Calculated properties

At the HSE06 level, InIrLiTa (F4̄3m) shows a theoretical band gap of 1.56 eV.
At the HSE06 level, Ga₁₅N₁₅ORu (Cm) shows a theoretical band gap of 1.50 eV.
At the HSE06 level, boron monoxide (R3̄m) shows a theoretical band gap of 5.02 eV.
At the DD-RSH-CAM level, magnesium monoxide shows a theoretical band gap of 8.57 eV. As measured, it has a band gap of 7.7 eV (rock salt).
According to r²SCAN+rVV10, Cs2AgYCl6 (Fm-3m) has a theoretical band gap of 4.45 eV.
At the r²SCANh level, AgH₂PS (P4₁) shows a theoretical band gap of 2.70 eV.
At the HSE06+D3 level, CdLi₂SiTe₄ (Pmn2₁) shows a theoretical band gap of 2.26 eV.
According to r2SCAN, CuV3N2 (P-6m2) has a theoretical band gap of 0.00 eV.